DFT results

Within HSE06 on r2SCAN geometries, a Zn atom (bonded to 5 O at 1.98 to 2.46 Å) in In-Zn-O in the amorphous phase (In:Zn at. ratio 1:3) (pristine structure from quench run 1) (remark: such values missed their lab check; a learned potential made the glass) is found to have a quadrupole coupling C_Q of ⁶⁷Zn of 10.2 MHz. Within r2SCAN, a Zn atom (bonded to 4 O; to 3 O without the defect; 3.63 Å from the defect) at an O vacancy (charge +2; the missing O was bonded to 4 Zn; nearest metals Zn at 2.4 Å, Zn at 2.5 Å, Zn at 2.5 Å, Zn at 2.7 Å and Zn at 3.6 Å) in Ga-Zn-O in the amorphous phase (Ga:Zn at. ratio 1:5) (remark: such values missed their lab check; a learned potential made the glass) is found to have a quadrupole coupling C_Q of ⁶⁷Zn of 28.7 MHz and a field-gradient asymmetry η of 0.53. Within HSE06 on r2SCAN geometries, a Zn atom (bonded to 4 O; 3.25 Å from the defect) at an O vacancy holding one H (charge +1; as H on metal; the missing O was bonded to 1 Ga and 3 Zn; nearest metals Zn at 1.7 Å, Zn at 1.9 Å, Zn at 2.2 Å, Ga at 2.9 Å and Zn at 2.9 Å) in amorphous In-Ga-Zn-O (In:Ga:Zn = 1:3:6) (remark: such values missed their lab check; a learned potential made the glass) is found to have a quadrupole coupling C_Q of ⁶⁷Zn of 21.0 MHz. A Zn atom (bonded to 4 O; 3.16 Å from the defect) at an O vacancy holding one H (charge -1; as H on metal; the missing O was bonded to 2 In and 2 Zn; nearest metals Zn at 2.0 Å, Zn at 2.1 Å, In at 2.1 Å, In at 2.3 Å and In at 3.7 Å) in amorphous In-Ga-Zn-O (In:Ga:Zn = 5:1:6) was studied in HSE06 on r2SCAN geometries (remark: such values missed their lab check; a learned potential made the glass; metals trap two of the electrons, and in HSE06 such forms are almost never as stable as charge +1; includes a lasting rearrangement of the glass), where its quadrupole coupling C_Q of ⁶⁷Zn equals 13.6 MHz. Within HSE06 on r2SCAN geometries, a Zn atom (bonded to 5 O; to 4 O without the defect; 3.46 Å from the defect) at an O vacancy holding two H (charge +2; as one H on metal and a hydroxyl; the missing O was bonded to 1 In, 1 Ga and 2 Zn; nearest metals Ga at 1.8 Å, Zn at 2.1 Å, In at 2.3 Å, Zn at 2.5 Å and Zn at 3.3 Å) in amorphous InGaZnO4 (cooled at 270 K/ps) (remark: such values missed their lab check; a learned potential made the glass) is found to have a quadrupole coupling C_Q of ⁶⁷Zn of -29.0 MHz. Within LAK on r2SCAN geometries, a Zn atom (bonded to 4 O; 3.80 Å from the defect) at interstitial H (charge -1; as a hydroxyl; nearest metals Zn at 2.3 Å, In at 2.4 Å, In at 2.7 Å, In at 2.8 Å and In at 3.0 Å) in amorphous In-Ga-Zn oxide (In:Ga:Zn = 3:1:2) (remark: such values missed their lab check; a learned potential made the glass; metals trap two of the electrons, and in HSE06 such forms are almost never as stable as charge +1; includes a lasting rearrangement of the glass) is found to have a quadrupole coupling C_Q of ⁶⁷Zn of 23.5 MHz. Within LAK on r2SCAN geometries, a Zn atom (with a share of the trapped electrons; neighbours O at 1.83 and 2.14 Å; nearest metal Ga at 2.35 Å; 1.29 Å from the defect) at an O vacancy (charge 0; the missing O was bonded to 1 Ga and 2 Zn; nearest metals Zn at 1.3 Å, Ga at 1.8 Å, Zn at 2.8 Å, Ga at 3.0 Å and Zn at 3.1 Å) in Ga-Zn-O in the amorphous phase (Ga:Zn at. ratio 2:1) (remark: such values missed their lab check; a learned potential made the glass; includes a lasting rearrangement of the glass) is found to have a quadrupole coupling C_Q of ⁶⁷Zn of -51.1 MHz and a field-gradient asymmetry η of 0.84. A Zn atom (bonded to 4 O; 3.47 Å from the defect) at an O vacancy holding two H (charge 0; as two H on metals; the missing O was bonded to 2 In and 2 Zn; nearest metals In at 2.2 Å, In at 2.2 Å, Zn at 2.6 Å, Zn at 3.1 Å and In at 3.7 Å) in amorphous In-Ga-Zn oxide (In:Ga:Zn = 2:1:2) was studied in r2SCAN (remark: such values missed their lab check; a learned potential made the glass), where its quadrupole coupling C_Q of ⁶⁷Zn equals -23.3 MHz and its field-gradient asymmetry η equals 0.86. A Zn atom (bonded to 4 O; 3.45 Å from the defect) at an O vacancy (charge 0; the missing O was bonded to 1 Ga and 3 Zn; nearest metals Zn at 1.5 Å, Ga at 1.6 Å, Zn at 2.2 Å, Zn at 2.6 Å and Zn at 2.8 Å) in amorphous In-Ga-Zn-O (In:Ga:Zn = 1:1:4) was studied in r2SCAN (remark: such values missed their lab check; a learned potential made the glass; includes a lasting rearrangement of the glass), where its quadrupole coupling C_Q of ⁶⁷Zn equals 15.0 MHz and its field-gradient asymmetry η equals 0.23. A Zn atom (bonded to 4 O; 3.50 Å from the defect) at interstitial H (charge -1; as H on metal; nearest metals Zn at 1.7 Å, In at 2.0 Å, Zn at 3.0 Å, In at 3.0 Å and Zn at 3.5 Å) in amorphous In-Ga-Zn-O (In:Ga:Zn = 2:1:3) was studied in LAK on r2SCAN geometries (remark: such values missed their lab check; a learned potential made the glass; usually not the lowest form at this charge), where its quadrupole coupling C_Q of ⁶⁷Zn equals -25.6 MHz. A Zn atom (bonded to 4 O at 1.94 to 2.12 Å) in amorphous In-Ga-Zn-O (In:Ga:Zn = 1:3:2) (pristine structure from quench run 1) was studied in HSE06 on r2SCAN geometries (remark: such values missed their lab check; a learned potential made the glass), where its quadrupole coupling C_Q of ⁶⁷Zn equals 27.0 MHz. A Zn atom (bonded to 4 O at 1.90 to 2.23 Å) in amorphous In-Ga-Zn oxide (In:Ga:Zn = 1:1:2) (defect-free, quenched sample 3) was studied in r2SCAN (remark: such values missed their lab check; a learned potential made the glass; the sign means little, as η is near 1), where its quadrupole coupling C_Q of ⁶⁷Zn equals -32.2 MHz and its field-gradient asymmetry η equals 0.96. Within LAK on r2SCAN geometries, a Zn atom (bonded to 4 O; 3.73 Å from the defect) at an O vacancy (charge +2; the missing O was bonded to 4 Zn; nearest metals Zn at 2.1 Å, Zn at 2.5 Å, Zn at 2.6 Å, Zn at 2.7 Å and Zn at 3.7 Å) in In-Zn-O in the amorphous phase (In:Zn at. ratio 1:5) (remark: such values missed their lab check; a learned potential made the glass; includes a lasting rearrangement of the glass) is found to have a quadrupole coupling C_Q of ⁶⁷Zn of 22.3 MHz.